Calculated properties

wurtzite-structure Al0.75Sc0.25N with 8.33% of its cation sites occupied by B, (0001) film, +3% biaxial strain, one Al32Sc12B4N48 SQS, lowest-barrier unconstrained switching path found, 48 f.u.; r2SCAN+rVV10; V/N_cation at the transition state 22.26 Å³; ratio of lattice constants c/a at the transition state 1.428; theoretical bandgap (at the transition state) 2.75 eV
SiH4 adsorbed on bare rutile SnO2(110), coverage 0.78 per nm², reacted: split into SiH3 (on O) and H (on O), 1 Si-H bond opened; rev-vdW-DF2//r2SCAN+rVV10 (remark: not checked against measurements; electrons probably enter the slab's conduction band, so it's sensitive to the cell and method; depends on the slab's thickness; other products may be lower); E_ads for reactive adsorption from the gas phase (negative if exothermic) -3.31 eV
amorphous InGaZnO4 cooled from the melt at 270 K/ps, O atom (neighbours Ga at 1.87 Å (which has 5 O), In at 2.05 Å (5 O), In at 2.14 Å (6 O); 1.94 Å from the defect) at an O vacancy (charge +2; the missing O was bonded to 3 In; nearest metals In at 2.3 Å, In at 2.5 Å, In at 2.7 Å, In at 3.2 Å and Ga at 3.5 Å); r2SCAN (remark: such values missed their lab check; a learned potential made the glass); C_Q (e²qQ/h) of ¹⁷O -4.76 MHz; electric field gradient asymmetry parameter 0.73
Ir at an Ta site in a-TaC, averaged over the different sites; RPBE on r2SCAN geometries (remark: not checked against measurements; a learned potential made the glass; some hops differ from the host atom's; some hops don't start from their lowest state; sites were chosen for an easy hop of the host's atom); binding energy to a neighboring Ta vacancy (positive = attractive) -0.17 eV; vacancy-hop activation energy relative to Ta self-diffusion (migration barrier difference minus binding energy) -0.57 eV